DFT results

We ran GGA-PBEsol on ThNi2Si2 (I4/mmm) and found that its phonon-limited resistivity along the most conductive direction at 300 K is 11.67 μΩ-cm, its ratio of the largest to the smallest principal resistivity is 1.94, its ρ_ph(77 K) from Ziman's resistivity formula is 2.72 μΩ-cm, its phonon-limited TCR at 300 K is 0.369 % per K, its Drude scattering time τ at 300 K is 13.0 fs and its Drude plasma frequency ω_p from PBEsol is 4.67 eV.
When SrCu2Ge2 (I4/mmm) is calculated with r²SCAN, the phonon-limited resistivity along the most conductive direction at 300 K is 7.96 μΩ-cm, the ratio of the largest to the smallest principal resistivity is 1.74, the ρ_ph(77 K) from Ziman's formula with r2SCAN is 1.93 μΩ-cm, the r2SCAN phonon-limited TCR at 300 K is 0.356 % per K, the r2SCAN Drude scattering time τ at 300 K is 12.9 fs and the unscreened plasma frequency ω_p from the r²SCAN functional is 5.83 eV.
When CrB-type YGe is calculated with GGA-PBEsol, the phonon-limited resistivity along the most conductive direction at 300 K is 12.46 μΩ-cm, the ratio of the largest to the smallest principal resistivity is 6.54 and the electrical resistivity of a square nanowire 8 nm wide at 300 K is 18.5 μΩ-cm.
When LiIrPtAl (F-43m) is calculated with GGA-PBEsol, the phonon-limited resistivity along the most conductive direction at 300 K is 2.37 μΩ-cm, the ratio of the largest to the smallest principal resistivity is 1.00, the ρ_ph(77 K) from Ziman's resistivity formula is 0.38 μΩ-cm, the phonon-limited TCR at 300 K is 0.38 % per K, the Drude scattering time τ at 300 K is 38.8 fs and the Drude plasma frequency ω_p from PBEsol is 7.30 eV.
When Zr2Rh (I4/mcm) is calculated with GGA-PBEsol, the phonon-limited resistivity along the most conductive direction at 300 K is 111.94 μΩ-cm, the ratio of the largest to the smallest principal resistivity is 1.15, the ρ_ph(77 K) from Ziman's resistivity formula is 24.37 μΩ-cm, the phonon-limited TCR at 300 K is 0.35 % per K, the Drude scattering time τ at 300 K is 2.8 fs and the Drude plasma frequency ω_p from PBEsol is 3.77 eV.
We ran GGA-PBEsol on BaPt2 (Fd-3m) and found that its phonon-limited resistivity along the most conductive direction at 300 K is 25.48 μΩ-cm, its ratio of the largest to the smallest principal resistivity is 1.00 and its electrical resistivity of a square nanowire 8 nm wide at 300 K is 49.4 μΩ-cm.
We ran GGA-PBEsol on KCa2Cu2 (P-6m2) and found that its phonon-limited resistivity along the most conductive direction at 300 K is 6.28 μΩ-cm, its ratio of the largest to the smallest principal resistivity is 1.38, its ρ_ph(77 K) from Ziman's resistivity formula is 1.29 μΩ-cm, its phonon-limited TCR at 300 K is 0.35 % per K, its Drude scattering time τ at 300 K is 38.3 fs and its Drude plasma frequency ω_p from PBEsol is 4.30 eV.
When Li2PdPtH2 (P4/mmm) is calculated with r²SCAN, the phonon-limited resistivity along the most conductive direction at 300 K is 2.32 μΩ-cm.
We ran r²SCAN on YbPb (P4/mmm) and found that its phonon-limited resistivity along the most conductive direction at 300 K is 12.27 μΩ-cm, its ratio of the largest to the smallest principal resistivity is 2.26, its ρ_ph(77 K) from Ziman's formula with r2SCAN is 3.49 μΩ-cm and its r2SCAN phonon-limited TCR at 300 K is 0.338 % per K.
When Re2Pt (P63/mmc) is calculated with GGA-PBEsol, the phonon-limited resistivity along the most conductive direction at 300 K is 9.71 μΩ-cm, the ratio of the largest to the smallest principal resistivity is 2.05 and the electrical resistivity of a square nanowire 8 nm wide at 300 K is 17.2 μΩ-cm.
When ZrGeSi (Cmcm) is calculated with r²SCAN, the phonon-limited resistivity along the most conductive direction at 300 K is 14.89 μΩ-cm, the ratio of the largest to the smallest principal resistivity is 3.81, the ρ_ph(77 K) from Ziman's formula with r2SCAN is 2.34 μΩ-cm, the r2SCAN phonon-limited TCR at 300 K is 0.386 % per K, the r2SCAN Drude scattering time τ at 300 K is 21.9 fs and the unscreened plasma frequency ω_p from the r²SCAN functional is 3.31 eV.
When PrPd6Si4 (P-6m2) is calculated with r²SCAN, the phonon-limited resistivity along the most conductive direction at 300 K is 23.07 μΩ-cm, the ratio of the largest to the smallest principal resistivity is 1.85, the ρ_ph(77 K) from Ziman's formula with r2SCAN is 5.15 μΩ-cm, the r2SCAN phonon-limited TCR at 300 K is 0.369 % per K, the r2SCAN Drude scattering time τ at 300 K is 11.2 fs and the unscreened plasma frequency ω_p from the r²SCAN functional is 3.63 eV.